First-principles data

With HSE, we obtain for BaSrSc2Se6 (Cm, monoclinic) a computed band gap of 2.48 eV.
Calculations on BaBi2O4 (Cmcm) with HSE12s yield a computed band gap of 1.81 eV.